Simulation summary

With PBE, we obtain for Fe4CaB4 (P42/n, No. 86) a total magnetic moment per atom of 0.24 Bohr magnetons per atom.

With SevenNet-l3i5 (machine-learned potential), we obtain for indium gallium zinc oxide (R3m, No. 160) (+1.2% equibiaxial strain in (0001)) (remark: without LO-TO splitting) a highest optical phonon frequency at Γ of 599 cm-1.